According to r²SCAN, Ti4TaV3N4 in I4mm (remark: doubtful: the cell and its end members may not have kept one structure) has a TiVN–TiTaN mixing energy (P4/nmm endmembers as reference) of 32.65 meV atom⁻¹.
According to HSE06, Ge_As (site 2 of 2) in a sheet of As2O3 (1/8 substitution) has a substitution energy of 0.62 eV.
According to HSE06, ordered MgSe0.25Te0.75 in Amm2, no. 38 has a m_e* of 0.22 m0.
At the HSE06 level, Ba2Al in P-62m, no. 189 shows a density of electronic states g(E) within roughly 0.2 eV on either side of the Fermi level of 0.986 states/eV per atom.
At the r²SCAN level, Mn2Fe4Ni in R-3m shows a density of electronic states g(E) within roughly 0.2 eV on either side of the Fermi level of 1.442 states/eV per atom, a G_H of 154.3 GPa, a polycrystalline Young's modulus (Hill) of 395.1 GPa, a C11 of 569.6 GPa, a C12 of 203.9 GPa and a C13 of 135.1 GPa.
According to PBEsol, ordered Mg0.5Hg0.5Se in Cm, no. 8 has a bulk modulus of 49 GPa.
According to r²SCAN, the (10-11) surface plane of μ-Ta6Fe7 (film 12.3 angstroms in thickness) has a density of electronic states g(E) within roughly 0.2 eV on either side of the Fermi level of 0.863 states/eV per atom, a spin polarisation near the Fermi level of 0.71 % and a maximum local spin moment of 3.050 Bohr magnetons.
At the PBEsol level, Pd7CuAs2 in I4/mmm shows an E_form of -0.27 eV/atom.
According to rVV10, Ge2Te3 in P-31m, no. 162 has a density of electronic states g(E) within roughly 0.2 eV on either side of the Fermi level of 0.509 states/eV per atom.
At the rVV10 level, a freestanding sheet of ZrWMoS6 in Cm, no. 8 (2L) shows an E_vac − E_CBM of 5.98 eV.
According to HSE06, Se_N in K2NiPbN6O12 in Fm-3, no. 202 (1/12 substitution) has a calculated maximum gap around the Fermi energy of 2.273 eV, a calculated electronic gap between occupied and empty levels of 2.273 eV, a total spin magnetic moment of the cell of 3 Bohr magnetons and a maximum local spin moment of 1.650 Bohr magnetons.
At the r2SCAN+D3(BJ) level, a sheet of NbW2Mo2S10 in Cm (1 layer) shows an electron work function of 5.98 eV.
According to r2SCAN+D3(BJ), the (111) surface plane of IrPt3 in Pm-3m, no. 221 (film 13.5 angstroms in thickness) has a calculated energy gap of 0.00 eV.
At the HSE06 level, Vac_Al⁰ (next to 9 Al, 1 Ni and 1 Ru) in RuNiAl12 in Amm2, no. 38 (periodic cell with 28 atoms) (remark: doubtful: a label or description may not fit the structure that was computed) shows a density of electronic states g(E) within roughly 0.4 eV on either side of the Fermi level of 0.302 states/eV per atom.
According to r²SCAN, Au_Zn in RbLiZnO2 in C2/m, no. 12 (1/6 substitution) has a substitution energy of 4.00 eV.
At the r2SCAN+D3(BJ)-ATM level, the (100) surface plane of Sc3Cu in Pnma, no. 62 (film 9.2 angstroms in thickness) shows a surface formation energy of 1.55 J/m2.
At the LDA level, Sn2Ge3SeTe4 in Imm2 (remark: doubtful: it includes the strain energy of another functional's geometry) shows an E_form of -0.18 eV/atom.
At the SOGGA level, Ge substituting for Te in Bi2O2Te in I4/mmm (1 in 5) (remark: doubtful: it includes the strain energy of another functional's geometry) shows a substitution energy of 2.64 eV.
At the r²SCAN level, the (10-10) surface plane of LaMn3Ge2 in P63/mmc, no. 194 (film 10.5 angstroms in thickness) (remark: doubtful: the cell isn't fully relaxed) shows a surface formation energy of 1.26 J/m2.
According to HSE06+D3(BJ), a freestanding sheet of VSnPtS6 in Cm, no. 8 (1L nanosheet) has a maximum local spin moment of 1.111 Bohr magnetons.
At the MACE-MPA-0 (machine-learned potential) level, ordered La2Cu4GeSb2.5P0.5 in I-42m, no. 121 shows a volume per atom of 20.6 A^3/atom.
According to HSE06, Rb2O in R-3m, no. 166 has a calculated energy gap of 1.24 eV.
According to PBEsol, ordered Sn1.5Ge1.5N4 in Imm2, no. 44 (remark: doubtful: two programs disagree under PBEsol) has an E_form of 0.06 eV/atom.
At the MGGAC level, the (100) surface plane of Sr4BiBr5 in C2/m, no. 12 (film 9.2 angstroms in thickness) shows a calculated energy gap of 2.12 eV.